DFT results

Pt7Ag4 (space group C2/m, no. 12), (001) surface plane, 13.4 Å film
functional: SG4
WF: 5.37 eV

UIrSn (space group P-62m)
functional: DFT-r2SCAN
D(E) averaged from about 0.4 eV below to about 0.4 eV above EF: 0.829 states/eV per atom
spin polarization near the Fermi level: 67.56 %
maximum site-projected spin moment: 2.058 Bohr magnetons

Cs2TeI4 (space group I4/mmm, no. 139), neutral iodine vacancy defect (Vac_I), 28-atom cell
functional: DFT (LDA)
net spin magnetic moment per cell: 1 Bohr magnetons
maximum site-projected spin moment: 0.647 Bohr magnetons

TaPd2 (space group I4/mmm, no. 139), (001) surface plane, 4.2 Å film
functional: DFT-r2SCAN
computed energy band gap: 0.00 eV